Task: estimate the rev-vdW-DF2 result for CH3C(CH2)(CH3)N on W(110).
Answer: d(C_ads–W_surf), shortest 2.31 Å, d(H_ads–W_surf), shortest 2.08 Å, d(N_ads–W_surf), shortest 2.04 Å, C–H bond length in the adsorbate 1.15 Å, maximum C–C bond distance in the adsorbate 1.56 Å and C–N bond length in the adsorbate 1.50 Å